DFT-r2SCAN predicts that CaBi [P6₃/mmc] has a lowest zone-center optical phonon frequency of 63 cm⁻¹ and a maximum zone-center phonon frequency without the nonanalytic correction of 173 cm⁻¹.
r2SCAN+rVV10 predicts that trisodium antimonate [P2/c] has a lowest zone-center optical phonon frequency of 95 cm⁻¹ and a highest Γ-point phonon frequency including LO–TO splitting of 687 cm⁻¹.
r2SCAN+rVV10 gives anti-Ruddlesden-Popper Sr4P2O [I4/mmm] a lowest zone-center optical phonon frequency of 60 cm⁻¹, a highest Γ-point phonon frequency including LO–TO splitting of 428 cm⁻¹ and an average polar-mode frequency ⟨ω⟩ of 83 cm⁻¹.
r2SCAN+rVV10 predicts that HgUO₄ [R-3m] has a lowest zone-center optical phonon frequency of 73 cm⁻¹, a highest Γ-point phonon frequency including LO–TO splitting of 646 cm⁻¹ and an average polar-mode frequency ⟨ω⟩ of 173 cm⁻¹.
r2SCAN+rVV10 gives CsZnSb [P6₃/mmc] a lowest zone-center optical phonon frequency of 37 cm⁻¹ and a highest Γ-point phonon frequency including LO–TO splitting of 219 cm⁻¹.
r2SCAN+D4 gives tetragonal bismuth(III) oxychloride [P4/nmm] a lowest zone-center optical phonon frequency of 68 cm⁻¹, a highest Γ-point phonon frequency including LO–TO splitting of 541 cm⁻¹ and a smallest principal static dielectric constant of 11.23.
r2SCAN+rVV10 predicts that silver tetraiodobismuthate [Imma] has a lowest zone-center optical phonon frequency of 22 cm⁻¹, a highest Γ-point phonon frequency including LO–TO splitting of 145 cm⁻¹ and an average polar-mode frequency ⟨ω⟩ of 48 cm⁻¹.
r2SCAN+rVV10 predicts that Bi₂SnTe₄ [R-3m] has a lowest zone-center optical phonon frequency of 29 cm⁻¹, a highest Γ-point phonon frequency including LO–TO splitting of 143 cm⁻¹ and an average polar-mode frequency ⟨ω⟩ of 57 cm⁻¹.
r2SCAN+rVV10 predicts that Cs₂AgAuCl₆ [I4/mmm] has a lowest zone-center optical phonon frequency of 46 cm⁻¹, a highest Γ-point phonon frequency including LO–TO splitting of 328 cm⁻¹ and an average polar-mode frequency ⟨ω⟩ of 73 cm⁻¹.
r2SCAN+rVV10 predicts that Na₂TiAs₂ [Ibam] has a lowest zone-center optical phonon frequency of 59 cm⁻¹ and a highest Γ-point phonon frequency including LO–TO splitting of 398 cm⁻¹.
r2SCAN+rVV10 gives rubidium tribromide [P4/mmm] a lowest zone-center optical phonon frequency of 50 cm⁻¹ and a highest Γ-point phonon frequency including LO–TO splitting of 219 cm⁻¹.
r2SCAN+rVV10 gives NaAs₄O₆I [P6/mmm] a lowest zone-center optical phonon frequency of -89 cm⁻¹ and a highest Γ-point phonon frequency including LO–TO splitting of 800 cm⁻¹.